First-principles data

Q: What does HSE06 on r²SCAN geometries give for an O atom (bonded to 2 Ga and 1 Zn; 3.04 Å from the defect) at interstitial H (charge +1; as a hydroxyl; nearest metals Ga at 2.3 Å, Zn at 2.4 Å, Zn at 2.5 Å, Ga at 2.7 Å and Ga at 2.8 Å) in amorphous oxide of Ga and Zn in the atomic ratio 1:1 (remark: such values missed their lab check; a learned potential made the glass)?
A: The ¹⁷O quadrupolar coupling constant C_Q is 4.59 MHz.

Q: What does r²SCAN ΔSCF give for a C–F defect pair (C_i–F_i) in 4H-SiC (4H polytype, charge -3, atom: Si with 5 C at 1.82 to 1.98 Å, 2.0 Å from the defect) (remark: such values missed their lab check; the frozen core may make Si's shifts 10 to 20% too large)?
A: The Si 2p binding energy shift with respect to the corresponding site in the pristine bulk is -1.44 eV, the Si 2p core-level binding energy shift relative to the average over Si sites in the perfect crystal is -1.42 eV, the initial-state contribution to the Si 2p core-level shift relative to the same site in the perfect crystal is -1.33 eV and the core-hole screening component of the silicon 2p XPS chemical shift vs. the same crystallographic site in the defect-free crystal is -0.11 eV.

Task: estimate the r²SCAN ΔSCF on r²SCAN+rVV10 geometries result for a surface Hf atom (bonded to 4 O, and to 2 O of the adsorbate; 0.7 Å below the adsorbate-free surface's top heavy atom) beside reacted hexafluoroacetylacetone (enol) (split into C5HF6O2 (on Hf and O) and H (on O)) on clean m-HfO2(001) (adsorbed at an areal density of 0.95/nm²) (remark: its lab check passed, but had no case like this; the surface is metastable, as it has a lower form; its calibration, in a metal, may not carry over; other products may be lower; less sure for a transition metal in a compound).
Answer: E_B(Hf 4f7/2) (adsorbate-free surface E_vac = 0, calibrated to one experimental line) 21.85 eV

Task: estimate the r2SCAN meta-GGA result for an O atom (bonded to 2 Ga and 2 Zn; to 1 Ga and 2 Zn without the defect; 3.72 Å from the defect) at interstitial H (charge +1; as a hydroxyl; nearest metals Ga at 2.3 Å, Zn at 2.4 Å, Ga at 2.5 Å, Ga at 2.5 Å and Zn at 2.6 Å) in amorphous Ga-Zn oxide (Ga:Zn = 2:1) (remark: such values missed their lab check; a learned potential made the glass).
Answer: ¹⁷O quadrupolar coupling constant C_Q -3.48 MHz and quadrupolar asymmetry parameter η_Q 0.71

Q: What does LC-ωPBE-D3(BJ)/SMD//B3LYP-D4 give for the aqueous cleavage of the Si-Si bond of SiH(OSiH3)2-SiH3 (a cluster model of silicon's native oxide) by acid hydrolysis with H3O⁺ (direct mechanism with no adduct intermediate, 3 additional explicit waters, etchant concentration 1 mol/L) (remark: this method missed its lab check; probably too high, as the hydronium must stay beside the bond)?
A: The Gibbs free energy of activation ΔG‡ at 25 °C for the greatest climb from the reactants or any previously reached minimum is 168.9 kJ/mol and the decadic logarithm of the Eyring–Polanyi rate per bond in s⁻¹ at 25 °C with etchant at 1 mol dm⁻³ is -16.8.

Q: What does r²SCAN+rVV10 give for wurtzite GaN with 8.33% Mg and 8.33% Hf on the cation sublattice ((0001) film with ε_xx = ε_yy = -2% in the film plane, one Ga40Mg4Hf4N48 SQS supercell, all dipoles reversed together via the layered hexagonal structure)?
A: The average anion displacement during polarization switching, measured against the cations is 1.324 Å and the effective charge of an anion over its travel is -2.92 e.

Q: What does TASK give for interstitial H near the interface of SiO2 on GaN(1-100) (4.6 Å into the amorphous SiO2 from interface 1, bonded to 1 O at charge +1, bonded to 1 Si at charge -1) (remark: one site in one model; a metastable level in HSE06; its depth differs with its charge; the same calculation in HSE06 missed its lab check)?
A: The defect transition level (0/-1) above E_V of GaN is 2.34 eV.

Task: estimate the rev-vdW-DF2 result for the Cu_Ti defect 0.2 Å beneath the Si/Ti-terminated (0001) surface of Ti5Si3.
Answer: Cu height above the topmost atoms of the clean surface -0.44 Å, Δr(Cu) relative to the lattice site 0.30 Å, Cu–Si nearest-neighbour distance 2.48 Å, Cu–Ti nearest-neighbour distance 2.83 Å, q_Bader(Cu) -0.35 e and max. host atom displacement 0.08 Å

Q: What does DFT (PBEsol) give for the band of the skeletal bend at Si bonded to C, two O and Si (the 2nd highest in wavenumber of 3 such; one mode per cell) at the reacting site after the step Si-H* + SiPh(OMe)3 → Si-SiPh(OMe)2* + MeOH on Si(100)-(2×1), with one H on each dimer atom (1.2 nm² cell) (remark: not checked against measurements; the product may have lower forms)?
A: The integrated IR absorption intensity per cell, polarised along the surface normal is 3.1 km/mol.

Task: estimate the r2SCAN meta-GGA result for a La–P defect pair (La_Zr–P_Si) in zircon (ZrSiO4) (q = -2) (remark: such values missed their lab check; the frozen core may make Si's shifts 10 to 20% too large).
Answer: initial-state Si 2p core-level shift ΔE_B with respect to the perfect crystal for the atom at 3.1 Å from the defect centre -0.40 eV

Q: What does DD-r²SCAN + one-dimensional multiphonon theory with HSE06 coupling give for Bi on Ge's site next to S on Ge's site in diamond-cubic Ge [Fd-3m] (net spin 1 μB at charge 0 and 0 μB at charge -1) (remark: it has rearranged away from the named sites; one charge is never the lowest (negative U); from an extrapolated curve; such values missed their lab check badly, and real capture can be far faster)?
A: The direct non-radiative multiphonon capture cross-section for electrons at 300 K, defect initially in charge state 0 is 1.3e-15 cm².

Q: What does r²SCAN+rVV10 give for a surface O atom (bonded to H and 2 Ga; 0.1 Å below the adsorbate-free surface's top heavy atom) beside reacted HCOOH (split into CHO2 (on Ga) and H (on O)) on bare β-Ga2O3(010) (coverage 0.73 per nm²) (remark: the surface is metastable, as it has a lower form; other products may be lower)?
A: The d(O–H) is 0.96 Å, the shortest O-Ga bond distance is 1.87 Å and the length of the longest oxygen–gallium bond is 1.99 Å.

Task: estimate the RPBE result for CdSe [P63mc] (B4 structure, fully relaxed (pure) shear in the (0001)[1-100] system).
Answer: shear force per unit deformed area at 21% shear strain 2.23 GPa, shear force per unit deformed area at 24.5% shear strain 2.43 GPa, shear force per unit deformed area at 28% shear strain 2.57 GPa, shear force per unit deformed area at 31.5% shear strain 2.62 GPa, shear force per unit deformed area at 33.2% shear strain 2.59 GPa and shear force per unit deformed area at 35% shear strain 2.48 GPa

Q: What does r2SCAN meta-GGA give for an In atom (neighbours O at 2.11, 2.12, 2.13, 2.17 and 2.23 Å; nearest metal In at 3.15 Å; 3.25 Å from the defect) at interstitial H (charge +1; as a hydroxyl; nearest metals Zn at 2.3 Å, Zn at 2.4 Å, In at 2.7 Å, Zn at 2.9 Å and Zn at 3.2 Å) in amorphous oxide of In and Zn in the atomic ratio 1:3 (remark: not checked against measurements; a learned potential made the glass; includes a lasting rearrangement of the glass; without the cell's charged background, about 0.2 eV higher per unit of positive charge; with the core hole its sign may differ)?
A: The In 1s binding energy shift without final-state effects, relative to the In average in the defect-free film is 0.03 eV and the initial-state chemical shift of the In 1s XPS binding energy from the same atom's defect-free value is 0.14 eV.

Q: What does r2SCAN meta-GGA give for an O atom (bonded to 4 In; 2.65 Å from the defect) at interstitial H (charge -1; as H on metal; nearest metals In at 1.9 Å, In at 2.0 Å, In at 2.8 Å, In at 3.0 Å and In at 3.3 Å) in glassy In2O3 (remark: such values missed their lab check; a learned potential made the glass; usually not the lowest form at this charge)?
A: The ¹⁷O quadrupolar coupling constant C_Q is 2.49 MHz and the quadrupolar asymmetry parameter η_Q is 0.12.

Task: estimate the r²SCAN on HSE06 geometries result for an In–Li defect pair (In_Ga–Li_Ga) in wurtzite GaN (charge 0, spin 1, about C1 symmetry, nucleus: N with 3 Ga at 1.94 to 1.95 Å and 1 Li at 2.24 Å, 3.55 Å from the atom with the most spin) (remark: in a test radical the isotropic part was over 25% off the all-electron value).
Answer: isotropic hyperfine parameter A_iso of ¹⁴N 22.1 MHz and axial part b of the ¹⁴N hyperfine interaction (A∥ = a_iso + 2b) 15.1 MHz

Task: estimate the LAK with a full core hole on r²SCAN geometries result for an O atom (neighbours Ga at 1.84 Å (which has 4 O), Zn at 2.02 Å (4 O), In at 2.11 Å (5 O); 3.22 Å from the defect) at an O vacancy (charge +2; the missing O was bonded to 4 Zn; nearest metals Zn at 2.3 Å, Zn at 2.4 Å, Zn at 2.4 Å, Zn at 3.3 Å and Zn at 3.4 Å) in glassy InGaZnO4 (broadened by 1 eV, energy scale aligned to the experimental peak of ZnO) (remark: not checked against measurements; a learned potential made the glass).
Answer: O K-edge absorption cross section at the 1st of 3 peaks 1.51 Mb, O K-edge XAS peak cross-section (peak 2 of 3) 0.52 Mb and O K-edge XAS peak height (absolute cross section, 3rd of 3 peaks) 0.56 Mb

Q: What does RPBE//rev-vdW-DF2 give for Ru(cyclo[CH2CHCHCHCHCH])(CO)3 adsorbed on Al/Ru-terminated RuAl(110) (remark: the same calculation in rev-vdW-DF2 missed its lab check; a ligand is bound by another atom than usual)?
A: The formation energy referenced to solid Ru and gas-phase CH4, H2O and H2 is 12.33 eV.

Task: estimate the PBE0-D3(BJ)//ωB97X-D3(BJ) result for the gas-phase ligand exchange Hf(N(CH3)2)4 + AlI3 → Hf(N(CH3)2)3I + Al(N(CH3)2)I2 (remark: not checked against measurements).
Answer: heat of reaction ΔH at 298 K -67.7 kJ/mol

Task: estimate the ωB97M-V//ωB97X-D3(BJ) result for the gas-phase dissociative electron attachment e⁻ + Mg(EtCp)F → MgF + EtCp⁻ (remark: not checked against measurements).
Answer: thermodynamic threshold (T = 0 K) 1.82 eV

Task: estimate the r²SCAN molecular dynamics result for one impact of a neutral 15 eV Ar atom on bare MgO(100) slab (perpendicular impact aimed 1.09 Å off a top O and 1.11 Å off a top Mg, slab held at 0 K, depths counted downward from the highest host atom, negative above it) (remark: one trajectory, not a mean).
Answer: depth of the projectile at t = 74.7 fs -0.97 Å, depth of the projectile at t = 104.7 fs -1.61 Å, depth of the projectile at t = 122.7 fs -2.24 Å, depth of the projectile at t = 136.8 fs -2.83 Å, depth of the projectile at t = 151.4 fs -3.48 Å and depth of the projectile at t = 166 fs -4.12 Å

Task: estimate the r²SCAN on r²SCAN+rVV10 geometries result for intact adsorbed SiMe3(OH) on Ir(111)-(2×2)-O (θ = 1/4, fcc sites) (adsorbed at an areal density of 0.98/nm²).
Answer: Φ (with adsorbate) 4.66 eV

Task: estimate the RPBE//rev-vdW-DF2 result for HCOO on Ru(0001) with 1.3 DMBD nm⁻² preadsorbed (1.59 nm² cell, dmbd: 2,3-dimethylbutadiene) (remark: the same calculation in rev-vdW-DF2 missed its lab check on clean surfaces).
Answer: formation energy taking H2O(g), CH4(g) and H2(g) as reference states 1.61 eV

Q: What does optB88-vdW//rev-vdW-DF2 give for the I adatom on Ni/Si-terminated NiSi(111) at an initial Cl coverage of 6.9 nm⁻² (slab area 1.16 × 10⁻¹⁴ cm² per cell) (remark: the same calculation in rev-vdW-DF2 missed its lab check on clean surfaces)?
A: The adsorption energy E_ads (negative = bound) is -2.14 eV and the change in adsorbate binding energy from the clean surface (positive = weakened, negative = strengthened) is 0.66 eV.

Task: estimate the r2SCAN meta-GGA result for a Ga atom (bonded to 4 O; 3.98 Å from the defect) at an O vacancy (charge +2; the missing O was bonded to 1 In and 3 Zn; nearest metals Zn at 1.8 Å, Zn at 2.0 Å, Zn at 2.2 Å, In at 2.4 Å and Ga at 3.5 Å) in amorphous In-Ga-Zn oxide (In:Ga:Zn = 1:1:4) (remark: such values missed their lab check; a learned potential made the glass).
Answer: C_Q(⁷¹Ga) -12.1 MHz and quadrupolar asymmetry parameter η_Q 0.72

Task: estimate the HSE06 band edges on the r²SCAN+rVV10 line-up result for a shorted capacitor of polar (Pca21) ZrO2 (001) between W(110) electrodes (8 cation planes thick, bcc W strained to fit the film, abrupt single-domain model, polarization counted from cubic fluorite, with 1/2 O added for each outermost cation at its top interface, polarized toward the top interface) (remark: this method missed its lab check).
Answer: electron SBH at the interface on the tail side of the polarization vector 1.94 eV, n-type SBH (polarization into the interface) 1.67 eV, Φ_p (P pointing away from the interface) 3.62 eV and hole Schottky barrier height with polarization pointing toward the interface 3.89 eV

Task: estimate the optB88-vdW//rev-vdW-DF2 result for CH3 adsorbed on Mo(110) precovered with 4.5 N(CH3)2 per nm² (1.12 nm² cell) (remark: the same calculation in rev-vdW-DF2 missed its lab check on clean surfaces; the layer rearranges into a higher form than its reference, and a lower one may exist).
Answer: adsorption energy E_ads (negative = bound) -2.11 eV and change in adsorbate binding energy from the clean surface (positive = weakened, negative = strengthened) 0.46 eV

Q: What does HSE06-D3(BJ)//r²SCAN+rVV10 give for the etch step (*N)SiF3 + HF(g) → *NH + SiF4(g) (HF breaking the last Si-N back bond; once the site has reacted with 2 HF) on NH2/NH-terminated a-Si3N4 (4.3 NH2 nm⁻², 4.3 NH nm⁻²) (four-coordinate Si site, Si-F = 1.57/1.58/1.59 Å and Si-N = 1.68 Å in the initial state, 1.68 Å bond dissociates, 1.16 nm² periodic cell) (remark: not checked against measurements; its edge-sharing tetrahedra may be unusually reactive; one patch of a glass that a learned potential made; one site of one small amorphous model; the reference surface relaxed to a lower form; the surface is metastable, as it has a lower form)?
A: The relative energy of the separated products (separated reactants = 0) is -0.66 eV, the energy of reaction from infinitely separated reactants to surface-bound products prior to desorption is -1.06 eV and the desorption energy E_des of the volatile product is 0.40 eV.

Task: estimate the r2SCAN meta-GGA result for an In atom (bonded to 5 O at 2.04 to 2.43 Å) in amorphous 2:3:1 indium-gallium-zinc oxide (quenched, defect-free, sample ID 5) (remark: such values missed their lab check, which had only other elements; a learned potential made the glass).
Answer: C_Q (e²qQ/h) of ¹¹⁵In 246 MHz and quadrupolar asymmetry parameter η_Q 0.33

Task: estimate the PBEsol ΔSCF on r²SCAN+rVV10 geometries result for a Si atom (bonded to N and H, and to 3 W of the surface) of intact adsorbed SiH3(NiPr2) on bare W(110) (coverage 0.88 per nm²) (remark: not checked against measurements; partly dissociated, with a bond stretched by over 18%; at best metastable, as a reacted form is lower).
Answer: Si 2p3/2 CLS (reference: Si bonded to 3 H and N in SiH3(NiPr2) gas, WF of the adsorbate-free surface added) -1.09 eV

Task: estimate the harmonic transition-state theory on rev-vdW-DF2 result for the reaction ScCp2Cl* → ScCp2* + Cl* on Al/Sc-terminated Al3Sc(111) precovered with 2.5 (Cp) per nm² (slab area 2.03 × 10⁻¹⁴ cm² per cell) (remark: this method missed its lab check on clean surfaces' barriers; an adsorbed state may be short-lived; the surface itself rearranges; may be too fast, as any rise to the separated fragments isn't counted).
Answer: log10 k_fwd (s⁻¹) at 200 °C 3.2, log10 k_fwd (s⁻¹) at 300 °C 4.7 and log10 k_fwd (s⁻¹) at 400 °C 5.8

Q: What does r²SCAN on r²SCAN+rVV10 geometries give for a surface Al atom (bonded to 3 O, and to O of the adsorbate; 1.5 Å below the adsorbate-free surface's top heavy atom) beside intact adsorbed Ti(OiPr)4 on amorphous Al2O3 with a surface OH density of 7.2 nm⁻² (adsorbed at an areal density of 0.45/nm²) (remark: one small patch, and a learned potential made the glass; the surface is metastable, as it has a lower form; a bond of the surface opens)?
A: The net Bader charge of the aluminum atom in the ground state is 2.48 e and the Bader charge of Al with the core hole (hole charge included) is 2.92 e.